crystal; case; theory; remark; log10 of the rate of passage through the TS in s⁻¹ per free site from the gas-phase reactant at 1 Torr and 25 °C; log10 of the rate of passage through the TS in s⁻¹ per free site from the gas-phase reactant at 1 Torr and 250 °C; log10 of the rate of passage through the TS in s⁻¹ per free site from the gas-phase reactant at 1 Torr and 600 °C; log₁₀ of the surface reaction rate constant k (s⁻¹) from the adsorbed state at 25 °C; log₁₀ of the surface reaction rate constant k (s⁻¹) from the adsorbed state at 250 °C; log₁₀ of the surface reaction rate constant k (s⁻¹) from the adsorbed state at 600 °C
H/Si(100)-(2×1) with H-Si-Si-H dimers; "etch step (*Si)2(*SiH)CH + HCl(g) → (*Si)2CH2 + *SiHCl (HCl breaking the C-Si dimer bond; C in place of the reacting Si atom), A_cell = 1.18 nm²"; transition-state theory on HSE06-D3(BJ)//r²SCAN+rVV10; r2SCAN+rVV10 missed its lab check on barriers; -22.0; -11.2; -5.3; -17.1; -4.6; 2.1
α-quartz SiO2(10-10) with 7.6 vicinal silanols per nm²; etch step (*O)3Si(OH) + HF(g) → (*O)3SiF + H2O(g) (HF replacing OH, with a neighbouring group of the surface as the proton's relay), A_cell = 1.31 nm²; transition-state theory on HSE06-D3(BJ)//r²SCAN+rVV10; "r2SCAN+rVV10 missed its lab check on barriers; a higher saddle may lie on the way"; -16.6; -8.6; -4.3; -16.6; -4.2; 2.5